a-SiO1.286N0.476
functional: HSE06
remark: a learned potential made the glass
calculated E_g including tail states: 4.84 eV

a-(In2O3)0.575(WO3)0.333(Ga2O3)0.092
functional: r²SCAN with HSE06's shift
remark: a learned potential made the glass
calculated Tauc bandgap E_g: 3.41 eV
index of refraction at 633 nm: 2.082